Computed values

- monoclinic HfO$_2$ [P2$_1$/c, monoclinic], Sc–Si defect pair (Sc$_{Hf}$–Si$_{Hf}$), charge -2, spin 1/2, about C1 symmetry, nucleus: O with 1 Si at 1.68 Å, 1 Hf at 2.09 Å and 1 Sc at 2.15 Å, 1.68 Å from the atom with the most spin: r2SCAN on HSE06 geometries C$_Q$(¹⁷O) -2.39 MHz, atomic spin population (Voronoi partitioning) 0.048 electrons
- sapphire (Al$_2$O$_3$), C–Y defect pair (C$_{O}$–Y$_{Al}$), charge +1, spin 1/2, about C1 symmetry, nucleus: O with 4 Al at 1.84 to 1.99 Å, 2.49 Å from the atom with the most spin: r2SCAN on HSE06 geometries (remark: a lower, rearranged state exists) C$_Q$(¹⁷O) 2.39 MHz, atomic spin population (Voronoi partitioning) 0.062 electrons